GaN, As$_\text{N}$–Mn$_\text{Ga}$ pair, charge -1, spin 5/2, about C3v symmetry, nucleus: Ga with 4 N at 1.96 to 1.98 Å, 5.66 Å from the atom with the most spin by PBEsol on HSE06 geometries (remark: the isotropic part lacks core polarization) → isotropic hf interaction constant a of ⁶⁹Ga -1.30 MHz, dipolar hyperfine coupling T(⁶⁹Ga) (A∥ = A$_{iso}$ + 2T) 0.27 MHz